DFT results

| crystal | space group | method | bulk modulus B [GPa] |
|---|---|---|---|
| Hf$_2$GeO$_6$ | C2/m | r2SCAN+U | 224 |